Computed values

crystal & symmetry & system & functional & remark & average biaxial true stress at 12% equibiaxial strain [GPa] & average biaxial true stress at 14% equibiaxial strain [GPa] & average biaxial true stress at 16% equibiaxial strain [GPa] & average biaxial true stress at 18% equibiaxial strain [GPa] & average biaxial true stress at 20% equibiaxial strain [GPa] & average biaxial true stress at 22% equibiaxial strain [GPa] \\
\hline
Al2 Pt1 & Fm$\bar{3}$m, #225 & CaF2 prototype, biaxial strain ε$_{xx}$ = ε$_{yy}$ > 0 with σ$_{zz}$ = 0, z normal to (100) & RPBE & past the first instability in r2SCAN & 15.6 & 17.0 & 18.1 & 19.0 & 19.6 & 19.8 \\